| Crystal | Space group | System | Functional | Remark | Result |
|---|---|---|---|---|---|
| YBO2S | Cmc21 | - | AM05 | doubtful | harmonic mean of the directional hole effective masses 1.066 m_0 |
| Zn2Pd4YCa | P-6m2 | - | GGA-PBEsol | - | incompressibility 89 GPa |
| Al6Pd4RuCo | I4/mmm | - | r2SCAN meta-GGA | - | density of electronic states g(E) within roughly 0.4 eV on either side of the Fermi level 0.301 states/eV per atom; frequency of the highest optical mode at Γ in the computed cell 373.7 cm⁻¹ |
| LaCoP | I41md | +1.6% biaxial strain in the (001) plane | r2SCAN meta-GGA | - | lattice parameter a 4.141 Å; lattice parameter c 13.39 Å; mass density 6.621 g cm⁻³; mean nearest-neighbor separation 2.507 Å; minimum first-shell coordination distance d_min of Co 2.285 Å; longest Co–X distance (X = first-shell neighbor) 2.327 Å |
| Au5V | P2/m | (001)-plane biaxial strain: -0.75% | r2SCAN meta-GGA | - | lattice parameter a 4.145 Å; cell parameter along the b axis 4.006 Å; lattice parameter c 6.533 Å; mass density 16.71 g cm⁻³; mean nearest-neighbor separation 2.844 Å; minimum first-shell coordination distance d_min of V 2.841 Å |
| MgCd4SeTe4 | I-4m2 | - | HSE06 hybrid DFT | - | lowest zone-center optical phonon frequency (negative if imaginary) 31.30 cm⁻¹ |
| Tl6AsPO8 | P3 | - | MACE-MPA-0 (machine-learned potential) | - | incompressibility 8 GPa |
| AgCaSeCl | R-3m | (0001)-plane biaxial strain: +3% | r2SCAN+D3(BJ) | without LO-TO splitting | highest phonon wavenumber at q = 0 (without LO–TO splitting) 245 cm⁻¹ |